decomposition of SiH2I2* to SiHI2* + H* over Co/Si-terminated CoSi(100) in the presence of coadsorbed CO (3.4 nm⁻²), lateral cell area: 1.17 nm² | rev-vdW-DF2 (remark: this method missed its lab check on clean surfaces' barriers; the clean surface's value is doubtful) | transition-state energy relative to that on the clean surface, both referenced to the gas phase -0.23 eV
boron substituting for silicon with added hydrogen close to the interface between Si4O5N2 and Si(001), located in Si, interface 1 at a distance of 3.5 Å | HSE06 (remark: one site in one model) | total spin magnetisation in charge state 0 0.00 μ_B
bare Cu(110), ordered monolayer of the phosphonic acid C8H19O3P (R-PO(OH)2 → RPO3H* + ½ H2, R = octyl), 3.72 molecules per nm², 1 per cell | optB88-vdW on rev-vdW-DF2 geometries (remark: this kind of calculation missed its lab check; such changes were mostly too negative; noisy by about 0.05 eV; a thicker slab binds a little more weakly) | work function change upon coating -0.63 eV
borosilicate glass with four B to 15 Si (modelled as Si30B8O72), reaction Si-O + NH3 → Si-NH2 + H-O of one molecule with one Si-O bond, at the bond with the lowest transition state found | r2SCAN+rVV10 (remark: barely checked against measurements; the glass is a bond-switching model; probably about 0.2 eV too low, to judge by coupled cluster on molecules) | reaction barrier measured from the molecule's most stable state beside the bond 0.58 eV